Simulation summary

Within HSE06, interstitial H near the interface of SiO2 on relaxed Si0.5Ge0.5(001) (0.3 Å inside the Si0.5Ge0.5 from interface no. 1, bonded to 2 Si for the +1 charge state, to 1 Si for the -1 charge state) (remark: one site in one model; a metastable level; this method missed its lab check) is found to have a transition level above valence band of amorphous SiO2 (0/-1) of 4.64 eV and a transition level below conduction band of amorphous SiO2 (0/-1) of 2.84 eV.
Within HSE06, H_i near the interface of nitrided SiO2 with polar-face 4H-SiC (interface 2: nitrided SiO2/4H-SiC(000-1), C face, depth into amorphous SiO2: 0.2 Å, bonded neighbors: 1 N (charge +1), 1 C (charge -1)) (remark: one site in one model; a metastable level; includes a wider rearrangement of the stack; its rebonding leaves an atom further out short of a bond; this method missed its lab check) is found to have a transition level above valence band of amorphous SiO2 (0/-1) of 3.77 eV and a transition level below conduction band of amorphous SiO2 (0/-1) of 3.71 eV.
Within HSE06, interstitial Zn near the interface of a-SiO2 on a-InGaZnO4 (interface model 2) (3.9 Å into the amorphous SiO2 from interface 2, bonded to 3 O at charge +2, unbonded at charge 0) (remark: one site in one model; one charge is only metastable; not converged with the cell's size; its depth differs with its charge; this method missed its lab check) is found to have a transition level above valence band of amorphous SiO2 (+2/0) of 4.71 eV and a transition level below conduction band of amorphous SiO2 (+2/0) of 2.76 eV.
Within HSE06, an O vacancy near the interface of SiO2 on Ge(001) (5.3 Å into the amorphous SiO2 from interface 2, at a site bonded to 2 Si) (remark: one site in one model; one charge is only metastable; this method missed its lab check) is found to have a transition level above valence band of amorphous SiO2 (+2/0) of 1.78 eV, a transition level below conduction band of amorphous SiO2 (+2/0) of 5.69 eV, a transition level above valence band of Ge (+1/0) of -2.99 eV, a transition level below conduction band of Ge (+1/0) of 3.65 eV, a transition level above valence band of amorphous SiO2 (+1/0) of 0.62 eV and a transition level below conduction band of amorphous SiO2 (+1/0) of 6.85 eV.